* bare TiN(100) versus amorphous SiO2 with 4.1 OH per nm², initial uptake of tricarbonyl(cycloheptatriene)molybdenum after the inhibitor butylphosphonic acid (100 Pa; a layer with a one-molecule gap in each cell wherever it stays), precursor at 10 Pa: transition-state theory on r2SCAN+rVV10 (no better than guessing on published processes) (remark: this method missed its lab check on sticking probabilities; first steps on ideal surfaces, not a film's selectivity; one patch of a glass that a learned potential made; the slab has a lower form; this approach missed its lab check on selectivity; uptake on SiO2 may be too high; uptake on TiN(100) is rough) decimal log of the ratio of uptake rates on TiN(100) and on SiO2 at 150 °C -27.8, decimal log of the ratio of uptake rates on TiN(100) and on SiO2 at 250 °C -23.0, decimal log of the ratio of uptake rates on TiN(100) and on SiO2 at 350 °C -19.7